LAK run on Sr3Al2O6 (I4/mmm), +2.4% biaxial strain in the (100) plane finished: average electron effective mass = 0.60 m_0
r²SCAN+D3(BJ) run on C30H36Br2N2O4 (P-1), at 1.5 GPa (remark: doubtful: two programs disagree under rVV10) finished: average electron effective mass = 3.09 m_0
rev-vdW-DF2 run on ordered W0.5Mo0.5Se0.75Te1.25 (P3m1, #156) finished: average electron effective mass = 0.52 m_0
DFT-PBEsol run on MgAl2HfO6 (R3, #146) finished: average electron effective mass = 0.62 m_0
DFT-r2SCAN run on ordered Cs0.5Na0.5Te0.5Se0.5 (P3m1, #156) finished: average electron effective mass = 0.40 m_0
r²SCAN+D3(BJ) run on CClN (I4mm, #107) (remark: doubtful) finished: average electron effective mass = 1.25 m_0
mBJ run on SrNb2O6 (P-31m, #162), -0.8% equibiaxial strain in (0001) (remark: doubtful) finished: average electron effective mass = 2.17 m_0
DFT (LDA) run on Cs2HfClBr5 (I4mm, #107) (remark: doubtful) finished: average electron effective mass = 1.46 m_0
r²SCAN+rVV10 run on C10H7Sb3 (P-1) (remark: doubtful) finished: average electron effective mass = 0.67 m_0
DFT-HSE06 run on Ti2SnPtS8 (P3m1, #156) finished: average electron effective mass = 0.86 m_0
DFT (LDA) run on CdHfO3 (R-3, #148) finished: average electron effective mass = 0.42 m_0
LDA (VWN) run on NaYPo2 (R-3m) finished: average electron effective mass = 0.43 m_0